| Crystal | Space group | Case | Theory | Remark | Result |
|---|---|---|---|---|---|
| Sn3Ge4S3Se4 | Cm | Al substituting for Ge (site 2 of 4), 1 in 12 | rev-vdW-DF2 | doubtful: it includes the strain energy of another functional's geometry | substitution energy -0.3 eV |
| AgGa₂AsSeS | No. 20 | - | WC | doubtful: it includes the strain energy of another functional's geometry | heat of formation -0.4 eV per atom |
| ordered Cd₀.₅Hg₀.₅Se₀.₅Te₀.₅ | No. 26 | - | HSE06 | - | theoretical energy gap 0.7 eV |
| ordered Ga₀.₈₇₅Al₀.₁₂₅P₀.₂₅As₀.₇₅ | No. 160 | Si on the Ga site (site 6 of 7), 1 in every 21 substituted | r²SCAN | doubtful | substitution energy 1.8 eV |
| IrPt3 | Pm-3m | Rh substituting for Ir, 1 in 8 | r2SCAN+rVV10 | - | density of states N(E) averaged over approximately E_F ± 0.4 eV 1.349 states/eV per atom |
| NiV2S4 | C2/m | (010) surface, 7.9 Å film | HSE06 | - | density of states N(E) averaged over approximately E_F ± 0.2 eV 0.290 states/eV per atom |
| Sr2CoGe2O7 | P-421m | neutral Co-on-Sr antisite, 48-atom cell, from the pure elements | optPBE-vdW | doubtful: it includes the strain energy of another functional's geometry | energy of formation 7.0 eV |
| ZrSbSe | No. 12 | Pb on the Sb site, 1 in every 10 substituted | PET-OMat-S (machine-learned potential) | - | substitution energy 0.8 eV |